Simulation summary

[GFN1-xTB (tight binding)] InGa₃P₃Sb (space group R3m): average volume per atom = 24.5 Å³/atom